[LDA+SOC] cubic Au2Se (gold selenide) [Pn-3m, No. 224]: theoretical minimum direct band gap = 1.378 eV